[PBEsol] RuSi (Pm-3m), Cl randomly substituted for Si, 6.1 per 100 lattice sites, or 12% of the Si sites: closest Cl···Cl contact = 2.77 Å, d_min(Cl–Si) = 2.73 Å, d_min(Cl–Ru) = 2.25 Å, closest Si···Si contact = 2.73 Å, d_min(Si–Ru) = 2.32 Å, closest Ru···Ru contact = 2.72 Å